Formula; Symmetry; Functional; Shear modulus [GPa]; Young's modulus [GPa]
FeGaO3; R-3; r2SCAN+U+rVV10; 98; 258